Experimentally, CdS (hexagonal, P63mc) has a bulk modulus of 59 GPa (293 K, polycrystal average from single-crystal data).
Task: estimate the r²SCAN+rVV10 result for CdS (cadmium sulfide) in P63mc.
Answer: B_0 63 GPa